Computed values

Calculations on a Ge atom occupying a Si lattice site paired with an interstitial K atom in alpha-quartz silicon dioxide (charge 0, spin 1/2, about C1 symmetry, nucleus: O with 1 Si at 1.59 Å, 1 Ge at 1.90 Å and 1 K at 2.56 Å, 1.9 Å from the atom with the most spin) with r2SCAN on HSE06 geometries (remark: this charge is never the stable one) yield a CQ(¹⁷O) of -4.20 MHz and a net unpaired spin inside the atomic Voronoi polyhedron of 0.168 electrons.